Computed values

Zn2Hg4STe5 (space group P3m1) by PET-OMAD-S (machine-learned potential) -> volume per atom 30.7 Å3/atom
Cu2CdSnSeSTe2 (space group Cm) by HSE06 -> volume per atom 26.7 Å3/atom